Computed values

DFT-r2SCAN gives dissolved Nb in Ni2Si (space group Pnma) (rich limits set by the pure elements or spontaneous vacancies, ignoring other compounds) (remark: this method missed its lab check) a Q (V_Ni mechanism, equilibrium, Ni-rich, from the most stable site) of 3.44 eV and an activation energy for Ni-vacancy-mediated diffusion at equilibrium under Si-rich conditions, referenced to the most stable site of 1.93 eV.
PBEsol on r2SCAN geometries gives Li dissolved in intermetallic Ni2Al3 (space group P-3m1) (element-rich limits at μ_i = μ_i(pure element) or where a vacancy formation energy reaches zero, other compounds neglected) (remark: the same calculation in r2SCAN missed its lab check; this route is in doubt) a Q (V_Ni mechanism, equilibrium, Ni-rich, from the most stable site) of 5.74 eV, an activation energy for Al-vacancy-mediated diffusion at equilibrium under Ni-rich conditions, referenced to the most stable site of 2.75 eV, an activation energy for Ni-vacancy-mediated diffusion at equilibrium under Al-rich conditions, referenced to the most stable site of 2.93 eV and a Q (V_Al mechanism, equilibrium, Al-rich, from the most stable site) of 5.11 eV.